α-cristobalite SiO2(101) with 4.9 single silanols per nm², band of the symmetric C-H stretch of CH3 bonded to N (6 modes per cell) at the reacting site after the step Zn-O-H* + Hf(NMe2)4 → Zn-O-Hf(NMe2)3* + HNMe2 (earlier: ZnMe2 binds at O-H and loses Me as CH4, then H2O replaces the grafted group's Me with OH, releasing CH4), 1.6 nm² cell by r2SCAN+rVV10 (remark: such values missed their lab check in r2SCAN+rVV10; the product may have lower forms) => harmonic wavenumber of the lowest mode in the band 2929 1/cm, max. harmonic freq. in the band 2964 1/cm, harmonic IR band position for out-of-plane polarization 2942 1/cm, harmonic vibrational frequency (E ∥ surface) 2947 1/cm